We ran r2SCAN with HSE06 band edges on a TiPt8/GaSb (110) Schottky junction (remark: this method failed its lab check) and found that its electron barrier height is 0.52 eV and its hole barrier height is 0.01 eV. We ran r2SCAN+rVV10 on Cmce Ga(001) on I41/a CaZnF4(001) (remark: this method failed a lab check: work of separation) and found that its work of interfacial separation is 0.30 J/m2. We ran HSE06 + SOC on the interface of InxAl1−xSb (x = 0.25) with AlSb (substrate: In0.25Al0.75Sb(001)) and found that its conduction band step from the first layer to the second layer is -0.115 eV, its valence band step from the second layer to the first layer is 0.068 eV, its theoretical band gap E_g of the first layer is 1.417 eV and its theoretical band gap E_g of the second layer is 1.371 eV. When a LaPd3/InP (001) Schottky junction is calculated with DFT-r2SCAN, the interfacial energy is -0.63 J/m2. We ran DFT-r2SCAN on a Nb3Mo electrode on amorphous Al2O3 (remark: a learned potential made the glass; this method failed a lab check: effective work function on HfO₂) and found that its effective gate work function φ_m,eff is 3.833 eV. When the monolayer MoSSe (S side down)/Ti (10-10) interface is calculated with r2SCAN+rVV10 (remark: the sheet didn't stay whole), the W_ad (unrelaxed) is 3.878 J/m2, the interlayer distance is 1.443 Å, the WF of the contact is 3.955 eV and the vacuum-level shift ΔE_vac upon sheet adsorption is 0.539 eV. We ran r2SCAN with HSE06's opening on amorphous SiO2/largely crystalline HfO2 with a layer of Al-B oxide containing 75% Al and 25% B (remark: a learned potential made the glass) and found that its theoretical slab E_g is 4.985 eV. We ran DFT-HSE06 on I-42d MgSiAs2(110) on I-42d ZnSiAs2(110) (remark: this method missed its lab check) and found that its valence band step from the substrate to the film is -0.39 eV and its conduction band step from the substrate to the film is -0.34 eV. We ran r2SCAN with hybrid band edges on amorphous Hf0.6La0.4O1.54N0.17 on 4H-SiC (remark: a learned potential made the glass; this method failed a lab check: barrier for electrons) and found that its electron injection barrier is 0.445 eV. We ran r2SCAN+rVV10 with HSE06 band edges on cubic AlAs (100) deposited on tetragonal ZnSiAs2 (100), coincidence cell 4 (remark: not checked against measurements) and found that its valence band step from the substrate to the film is -0.43 eV and its conduction band step from the substrate to the film is -0.15 eV. When P63/mmc MnSb(10-10) on Cmcm Sr2Ta2O7(010) is calculated with r2SCAN+rVV10, the minimum interfacial distance is 3.51 Å and the interface dipole potential step ΔV is 0.06 eV. We ran r2SCAN+rVV10 on cubic AlP (110) covered by cubic TaC (100) (remark: this method failed a lab check: work of separation) and found that its work of interfacial separation is 1.02 J/m2. We ran HSE06 + SOC on the interface of GaSb with In0.1875Al0.4375Ga0.375Sb (substrate: GaSb(001)) and found that its conduction band step from the first layer to the second layer is 0.343 eV, its valence band step from the second layer to the first layer is 0.127 eV, its theoretical band gap E_g of the first layer is 0.589 eV and its theoretical band gap E_g of the second layer is 1.059 eV. We ran DFT-HSE06 on interstitial Na at the SiO2/Si(001) interface, rough model (1.69 × 10¹⁴ atoms per square centimeter) (remark: energies inside the insulator are largely the cost of charging the slab; an idealized interface; this method failed its lab check) and found that its ΔE (main interface site → interstitial site in Si interior) is 2.35 eV and its interstitial site energy at the interface, referenced to the main interface site is 0.00 eV. We ran r2SCAN+rVV10 with HSE06 band edges on the tetragonal MoO2 (001)/rhombohedral CdCN2 (01-12) contact (remark: this method failed a lab check: a barrier's change between two metals on one substrate) and found that its electron barrier height is 1.32 eV and its hole barrier height is 2.28 eV. We ran r2SCAN with HSE06 band edges on largely disordered PtSc on amorphous HfO2 (remark: a learned potential made the glass; doubtful) and found that its hole barrier height is 4.447 eV. When the amorphous ZrO1.71N0.19/4H-SiC interface is calculated with dielectric-dependent PBE0 (remark: a learned potential made the glass), the theoretical energy gap of the insulator is 4.737 eV. When cubic AlAs (110) deposited on tetragonal AlInAs2 (100) [zincblende (110)], coincidence cell 2 is calculated with r2SCAN+rVV10 (remark: not checked against measurements), the valence band step from the substrate to the film is -0.48 eV and the conduction band step from the substrate to the film is 0.07 eV. When a WIr/In2AsP (001) Schottky junction is calculated with DFT-r2SCAN, the interfacial energy is 1.13 J/m2. When ScZn on AlN(0001) is calculated with DFT-r2SCAN, the interfacial energy is 1.33 J/m2. We ran r2SCAN with HSE06 band edges on a Ti/InAs (001) Schottky junction (remark: this method failed a lab check: a barrier's change between two contacts on one III–V crystal; this method failed a lab check: a barrier's change between two nitrides or other such compounds on Si or Ge) and found that its electron barrier height is -0.42 eV and its hole barrier height is 0.67 eV. We ran DFT-HSE06 on zirconium substitution for nickel at the NiGe(010)/Ge(001) interface (1.55 × 10¹⁴ atoms per square centimeter) (remark: another sort of site lies lower; a lone dopant may differ; an idealized interface; the same calculation in r2SCAN failed its lab check) and found that its E_seg (relative to bulk NiGe) is -1.49 eV. We ran r2SCAN+rVV10 on cubic AlP (110) covered by cubic La (100) (remark: this method failed a lab check: work of separation) and found that its work of interfacial separation is 1.98 J/m2. When rhombohedral Y6WO12 (01-12) deposited on cubic GaP (110) is calculated with r2SCAN+rVV10 with HSE06 band edges, the valence band step from the substrate to the film is -1.83 eV and the conduction band step from the substrate to the film is 0.38 eV. We ran r2SCAN with HSE06 band edges on a VH2/α-Ga2O3 (11-20) Schottky junction (remark: this method failed its lab check) and found that its electron barrier height is 0.73 eV and its hole barrier height is 3.89 eV. We ran r2SCAN+rVV10 with HSE06 band edges on the MoSi2N4/PtSSe vdW heterojunction and found that its conduction band step from the bottom layer to the top layer is 0.279 eV. We ran r2SCAN+rVV10 with HSE06 band edges on the antifluorite Rh2P (111)/InSe (0001) (P-6m2) contact (remark: this method failed a lab check: a barrier's change between two metals on one substrate) and found that its electron barrier height is 0.01 eV and its hole barrier height is 1.09 eV. When a FeHf electrode on amorphous HfO2 is calculated with DFT-r2SCAN (remark: a learned potential made the glass; this method failed a lab check: effective work function on HfO₂), the effective gate work function φ_m,eff is 3.634 eV. We ran r2SCAN+rVV10 with HSE06 band edges on the C15 PrMg2 (110)/monoclinic As2Se3 (010) contact (remark: this method failed a lab check: a barrier's change between two metals on one substrate; 4f levels left out) and found that its electron barrier height is 1.30 eV and its hole barrier height is 0.66 eV. We ran DFT-r2SCAN on a BaIn electrode on amorphous SiO2 (remark: a learned potential made the glass) and found that its effective gate work function φ_m,eff is 2.869 eV, its vacuum work function of the electrode cleaved from the insulator is 2.247 eV and its W_sep (unrelaxed) is 2.118 J/m2. We ran r2SCAN+rVV10 with HSE06 band edges on hexagonal MoTe2 (0001) deposited on cubic GeTe (100) and found that its valence band step from the substrate to the film is -0.76 eV and its conduction band step from the substrate to the film is 0.17 eV. We ran r2SCAN+rVV10 with HSE06 band edges on Mo (110) on top of SrO (001) (rock salt structure) and found that its electron barrier height is 1.29 eV.